With r2SCAN+D3(BJ), we obtain for a neutral N vacancy (site 3 of 4) in Mg3GeSi4N8 [C2] (32-atom cell, from the pure elements) (remark: doubtful: it includes the strain energy of another functional's geometry) a defect formation energy of 4.48 eV. With MACE-MPA-0 (machine-learned potential), we obtain for a neutral Pd-on-Al antisite defect in Al3LaPd2 [#191] (36-atom supercell, elemental reference states) a defect formation energy of -0.27 eV. Calculations on a neutral Ba vacancy in Ba2ZrFeO6 [I4/mmm] (30-atom cell, from the pure elements) with GAM (remark: doubtful: it includes the strain energy of another functional's geometry) yield a defect formation energy of 7.11 eV. Calculations on a neutral N vacancy (site 5 of 5) in Nb6WC2N5 [P1] (28-atom cell, from the pure elements) with r2SCAN yield a defect formation energy of 4.27 eV. With HSE06, we obtain for a neutral vacant C site in antiperovskite AlCSm3 (40-atom supercell, elemental reference states) (remark: doubtful: it includes the strain energy of another functional's geometry) a defect formation energy of 0.70 eV. Calculations on a neutral vacant N site (site 2 of 3) in C2N3Nb3Ta2 [#156] (40-atom supercell, elemental reference states) with HSE06 (remark: doubtful: it includes the strain energy of another functional's geometry) yield a defect formation energy of 3.76 eV. With r2SCAN, we obtain for a neutral vacant La site in IrLa2Pt3Sn4 [#21] (30-atom supercell, elemental reference states) a defect formation energy of 4.24 eV. With r2SCAN+rVV10, we obtain for a neutral B vacancy in CeNi4B [P6/mmm] (36-atom cell, from the pure elements) (remark: doubtful: it includes the strain energy of another functional's geometry) a defect formation energy of 1.17 eV. Calculations on a neutral S vacancy in Hf3TiS2Se6 [C2/m] (36-atom cell, from the pure elements) with HSE06+D3(BJ) (remark: doubtful: it includes the strain energy of another functional's geometry) yield a defect formation energy of 4.23 eV. Calculations on a neutral vacant Se site in AuGa2Se4 [#111] (28-atom supercell, elemental reference states) with SG4 (remark: doubtful: it includes the strain energy of another functional's geometry) yield a defect formation energy of 0.98 eV. With PBEsol, we obtain for the neutral Cu interstitial in ordered In0.2Ga0.2Al0.6As [#8] (30-atom supercell, elemental reference states) a defect formation energy of 1.79 eV. Calculations on a neutral Ga-on-Al antisite (next to 1 As and 3 Sb) in Ga2Al2AsSb3 [P1] (32-atom cell, from the pure elements) with PET-OMat-S+D3(BJ) (machine-learned potential) yield a defect formation energy of 0.00 eV. With r2SCAN, we obtain for a neutral Ga-on-Rh antisite defect in Ga4Ir2Rh [#139] (28-atom supercell, elemental reference states) a defect formation energy of 2.57 eV. With r2SCAN+SOC, we obtain for a neutral Hf-on-Ti antisite in HfTiN2 [R-3m] (28-atom cell, from the pure elements) a defect formation energy of 0.13 eV. With PBEsol, we obtain for a neutral vacant S site (site 3 of 3) in Ga2GeNa2S6 [#43] (44-atom supercell, elemental reference states) a defect formation energy of 1.55 eV. Calculations on a neutral vacant As site (site 8 of 8) in ordered In0.125Ga0.875As [#6] (32-atom supercell, elemental reference states) with PBEsol yield a defect formation energy of 3.04 eV. With LDA, we obtain for a neutral vacant Si site (next to 4 Ge) in ordered Si0.5Ge0.25Sn0.25 [#160] (32-atom supercell, elemental reference states) a defect formation energy of 2.30 eV. Calculations on a neutral Zn-on-Cu antisite in BaCuZnAl [R3m] (32-atom cell, from the pure elements) with HSE06 (remark: doubtful: it includes the strain energy of another functional's geometry) yield a defect formation energy of 0.14 eV. Calculations on the neutral B interstitial in Co3Pd [#123] (palladium-rich, 32 atoms/cell) with SevenNet-l3i5 (machine-learned potential) yield a defect formation energy of -0.25 eV. Calculations on a neutral vacant Al site (4-fold site) in AgAl3Y2Zn4 [#115] (30-atom supercell, elemental reference states) with r2SCAN (remark: doubtful) yield a defect formation energy of 1.51 eV. With LDA, we obtain for a neutral vacant Na site in Na2O4Pd3 [#71] (36-atom supercell, elemental reference states) (remark: doubtful: it includes the strain energy of another functional's geometry) a defect formation energy of 2.43 eV. With rMS-RPBEl, we obtain for a neutral Al-on-Bi antisite defect in AlBiO4 [#65] (24-atom supercell, elemental reference states) (remark: doubtful: it includes the strain energy of another functional's geometry) a defect formation energy of -3.61 eV. With r2SCAN-L, we obtain for a neutral vacant Pd site (site 1 of 5) in Bi3Pd12Zr [#123] (32-atom supercell, elemental reference states) (remark: doubtful: it includes the strain energy of another functional's geometry) a defect formation energy of 1.88 eV. Calculations on a neutral vacant N site (site 6 of 8) in ordered In0.25Al0.75N [#6] (32-atom supercell, elemental reference states) with r2SCAN yield a defect formation energy of 5.11 eV. With PBEsol, we obtain for a neutral vacant Ge site (site 2 of 2) in Ba2CuGe3 [#69] (24-atom supercell, elemental reference states) a defect formation energy of 1.94 eV. With vdW-DF3-opt2, we obtain for a neutral Ga-on-Hf antisite defect in Ga5HfSc2 [#107] (64-atom supercell, elemental reference states) (remark: doubtful: it includes the strain energy of another functional's geometry) a defect formation energy of 0.97 eV. Calculations on a neutral Cd vacancy (site 2 of 4) in Cd4ZnS4Te [Cm] (30-atom cell, from the pure elements) with r2SCAN+SOC (remark: doubtful: it includes the strain energy of another functional's geometry) yield a defect formation energy of 1.78 eV. Calculations on a neutral Si-on-Al antisite in KAlSiO4 [I-4] (28-atom cell, from the pure elements) with PBEsol yield a defect formation energy of 3.28 eV. Calculations on a neutral Te-on-S antisite defect (site 2 of 2) in In6S2Se3Te [#8] (36-atom supercell, elemental reference states) with LDA (remark: doubtful: it includes the strain energy of another functional's geometry) yield a defect formation energy of 0.58 eV. With r2SCAN+SOC, we obtain for a neutral Ge-on-Sc antisite defect in Ge3Sc [#63] (germanium-rich, 32 atoms/cell) (remark: doubtful: it includes the strain energy of another functional's geometry) a defect formation energy of 2.77 eV. Calculations on a neutral vacant Ti site (site 3 of 3) in NbO12Ti5 [#12] (36-atom supercell, elemental reference states) with HSE06 (remark: doubtful: it includes the strain energy of another functional's geometry) yield a defect formation energy of 10.71 eV. Calculations on a neutral vacant Se site (site 1 of 4) in a sheet of Se8TaZr3 (36-atom supercell, elemental reference states) with r2SCAN yield a defect formation energy of 2.70 eV.